{"formula": "wurtzite AlN co-doped with Zn (8.33% of cation sites) and Si (8.33% of cation sites)", "case": "(0001)-oriented film at +1% biaxial strain, single Al40Zn4Si4N48 special quasirandom structure, monodomain", "xc": "DFT (LDA)", "remark": "not checked against measurements", "piezoelectric modulus e33 [C/m²]": 1.75, "piezoelectric modulus e31 [C/m²]": -0.58, "piezoelectric modulus e15 [C/m²]": -0.29, "piezoelectric modulus e31,f of a laterally clamped film [C/m²]": -1.15}
{"formula": "Cl/Si(111) at 1 ML coverage (one Cl atop each surface Si)", "case": "band of the Si-Cl stretch of Cl bonded to Si (mixed with the motion of the slab's own bonds; one mode per cell), cell covering 1.2 square nanometres", "xc": "DFT-PBEsol", "remark": "not checked against measurements", "absolute IR intensity A per cell (E-field perpendicular to the surface) [km/mol]": 70}